Computed values

orthorhombic Cu5As (Cmmm)
functional: r2SCAN
V/N: 12 Å3/atom

monoclinic TiW2N3 (Cm)
functional: HSE06
calculated bandgap energy: 0.0 eV

cubic Mo3Ir (Pm-3n), 2.5 GPa
functional: HSE06
calculated bandgap energy: 0.0 eV
experiment: Mo3Ir (Pm-3n) at ambient pressure: band gap 0 eV (a metal, no gap)

GePtO4 (Cmmm)
functional: PBEsol
ΔE_f: -1.1 eV atom⁻¹

tetragonal Sr2ZnTe2F2 (P-4m2), biaxially strained by +3.6% in the (100) plane, cell otherwise fixed
functional: r2SCAN+D3(BJ)
calculated E_g (direct): 1.821 eV

MoPt2-type WPt2, (001)-plane biaxial strain: +2%
functional: PBEsol
density of states N(E) averaged over approximately E_F ± 0.2 eV: 0.565 states/eV per atom
average Fermi velocity: 5.510 10⁵ m/s
strain energy: 22.76 meV atom⁻¹
average of the two in-plane principal stresses (tension taken as positive): 11.74 GPa

rhombohedral ordered Ga0.25Al0.75N (R-3m)
functional: r2SCAN
V/N: 9 Å3/atom

cubic ScNbAl4 (F-43m)
functional: RPA@r2SCAN
ΔE_f: -0.4 eV atom⁻¹